Formula, Space group, System, Functional, Remark, Result, observed
diamond cubic Si, Fd-3m, "neutral Si vacancy, 32-atom cell", WC, "doubtful: the moment doesn't fit the electron count, so bands are partly filled on this k-mesh", net spin moment of the cell 0.654 μB; largest spin moment on one atom 0.040 μB, -
rubidium potassium zinc fluoride RbKZn2F6, Fm-3m, -, PBE, -, shear modulus (Hill average) 33.61 GPa; Young's modulus (Hill average) 86.90 GPa; highest zone-centre vibration of the computed cell 474.6 cm⁻¹; energy of mixing from KZnF3 and RbZnF3 in the Pm-3m structure 1.307 meV/atom; Poisson's ratio (Hill average) 0.293; longitudinal speed of sound in a polycrystal 5.194 km/s, -
tin oxide SnO2, P3_121, "(0001) face, film thickness 10.6 Å", HSE06@PBE, -, calculated smallest direct gap 3.310 eV, bulk SnO2 (P42/mnm): band gap = 3.6 eV (bulk)
LiOH, P4/nmm, -, LDA, -, formation energy -1.80 eV/atom, "formation enthalpy = -484.9 kJ/mol (tetragonal, 298 K)"
tantalum vanadium carbide Ta2VC3, P-3m1, "(10-10) face, film thickness 10.8 Å", PBE, -, surface energy 3.19 J/m2, -
AuLiZn2 intermetallic, Fm-3m, -, PBE, -, lattice constant a 6.217 Å, -
ScInN2, P3m1, "(11-20) surface, 8.9 Å film", B3LYP+D3(BJ)-ATM, -, calculated band gap 2.56 eV, -
KLiNb2O6, C2, "Zr substituting for Nb (site 1 of 2), 1 in 6", r2SCAN, -, net spin moment of the cell 1 μB; largest spin moment on one atom 0.431 μB, -
WC-type WN, -, "(11-20) face, film thickness 8.5 Å", PBE, -, work function 4.47 eV, WN (phase not stated): work function = 5 eV (capacitor top electrode material)
TiMoS3Se, P3m1, "bismuth incorporated on the titanium sublattice (BiTi), 1-in-4 replacement", MACE-MPA-0 (machine-learned potential), doubtful: it includes the strain energy of another functional's geometry, substitution energy 4.32 eV, -
BiSbSeTe2, R3m, "freestanding sheet, thickness 1 layer", PET-MAD-S 1.6 (machine-learned potential), doubtful: it includes the strain energy of another functional's geometry, formation energy -0.26 eV/atom, -
InGa2As2Sb, P3m1, "neutral Sb vacancy, 24-atom cell, from the pure elements", MACE-MPA-0 (machine-learned potential), -, formation energy 2.16 eV, -
wurtzite CdS, P63mc, "As substituting for S, under -0.8% of biaxial strain in the (0001) plane, 25% As", r2SCAN, doubtful, net spin moment of the cell 0.190 μB; largest spin moment on one atom 0.069 μB, -
Fe3Ni2 intermetallic, Immm, -, MEAM (force field), doubtful: it relaxed to a cell whose proportions differ from the given one's by over 8%, volume 11.6 Å³/atom, -
SnGeSe2, Pmc2_1, "freestanding sheet, thickness 1 layer", rev-vdW-DF2, -, cleavage energy 0.51 J/m2, -
Y4AgHg2In, R-3m, "(11-20) surface, 7.8 Å film", PBEsol, -, work function 3.69 eV, -
SnSi5C6, P3m1, "neutral antisite carbon on the silicon sublattice (CSi) (site 3 of 5), 48-atom host supercell", PBE, -, mean outward shift of the defect site's first shell of neighbours -0.187 Å; largest shift of a host atom 0.223 Å, -
scandium gallium aluminum nitride ScGaAl2N4, Pm, -, r2SCAN, -, calculated widest gap near the Fermi level 3.723 eV; calculated gap between filled and empty levels 3.723 eV, -
GeSi2N4, Cc, "neutral antisite germanium on the silicon sublattice (GeSi) (site 2 of 2), 28-atom simulation cell, with respect to the elemental phases", SevenNet-0 (machine-learned potential), -, formation energy 2.21 eV, -
AuAgAl, R3m, "(11-20) surface, 5.9 Å film", r2SCAN+rVV10, -, work function 4.36 eV, -
In2SiS, R3m, "(11-20) face, film thickness 8.5 Å", PET-OMAD-S (machine-learned potential), -, surface energy 0.42 J/m2, -
Ni2MnIn, Fm-3m, "neutral Mn vacancy, 32-atom cell", r2SCAN, -, density of states within about 0.4 eV of the Fermi level 0.553 states/eV per atom; spin polarisation near the Fermi level -35.11 %; net spin moment of the cell 34.8 μB; largest spin moment on one atom 3.781 μB, -
β-Si3N4, -, "(0001) face, film thickness 7.3 Å", PBE0@PBE, -, electron affinity 3.04 eV, Si3N4 (amorphous): electron affinity = 2.1 eV
FeW3, Fm-3m, "(110) surface, 4.4 Å film", PBEsol, -, surface energy 3.09 J/m2, -
MgCd2Te3, P3m1, -, PBE, -, calculated band gap 0.99 eV, -
MgAg2La, Fm-3m, "(110) surface, 5.0 Å film", revPBE, doubtful: it includes the strain energy of another functional's geometry, surface energy 0.62 J/m2, -
nickel cobalt boride NiCoB2, P2_1/m, -, r2SCAN, -, density of states within about 0.2 eV of the Fermi level 0.437 states/eV per atom, -
YSc2InN4, P2/m, "O substituting for N (next to 1 In, 3 Sc and 2 Y), 6.25% O", r2SCAN, -, lattice constant a 5.672 Å; lattice constant b 3.287 Å; lattice constant c 5.732 Å; mean distance from the doped site to its 6 nearest neighbours 2.373 Å; change in volume per atom -0.213 %, -
SiGe, P3m1, "neutral germanium monovacancy (VGe) (site 1 of 3), 24-atom supercell under +1.5% (0001) biaxial strain ({111} of the parent cubic lattice)", HSE06, doubtful, net spin moment of the cell 0.500 μB; largest spin moment on one atom 0.088 μB, -
double perovskite Cs2AgInF6, Fm-3m, "(1 1 0) face, film thickness 12.7 Å", PBE+D3, -, electron affinity 3.53 eV, -
mercury cadmium telluride HgCdTe2, I-42d, -, HSE06, -, calculated band gap 0.79 eV, -
titanium oxide TiO2, I4/m, "niobium incorporated on the titanium sublattice (NbTi), 1-in-12 replacement", PET-OMat-S (machine-learned potential), -, substitution energy 1.57 eV, -